ML NbOCl$_{2}$ (structure type: NbOI$_{2}$), polar initial guess, then relaxed
functional: r2SCAN meta-GGA
remark: not checked against measurements
lattice constant along the metal-oxygen chain axis: 3.881 Å
lattice constant along the halogen-bridged axis: 6.712 Å
geometric thickness (between the outermost planes of atomic centers): 3.90 angstrom
metal dimerization (long minus short metal-metal distance across the halogen bridges): 0.839 Å
in-plane polarization P_2D: 158 pC/m
effective charge from the dipole moment per metal atom divided by its polar displacement: 9.7 e

ML NbOBr$_{2}$ (structure type: NbOI$_{2}$), at -2% strain along the metal-oxygen chain axis with the other axis held, relaxed from a polar start
functional: r2SCAN meta-GGA
remark: not checked against measurements; it has no polar well
lattice constant along the metal-oxygen chain axis: 3.808 Å
lattice constant along the halogen-bridged axis: 7.033 Å
geometric thickness (between the outermost planes of atomic centers): 4.21 angstrom
metal dimerization (long minus short metal-metal distance across the halogen bridges): 1.016 Å
2D stress along the metal-oxygen chain axis (positive if tensile): -2.48 N/m
2D stress along the halogen-bridged axis (positive if tensile): -0.10 N/m